Calculated properties

Within PBEsol, AlIn3Te4 in I422 (remark: doubtful: the cell and its end members may not have kept one structure) is found to have an enthalpy of mixing ΔH_mix from the I4/mcm end members InTe and AlTe of 83.44 meV/atom.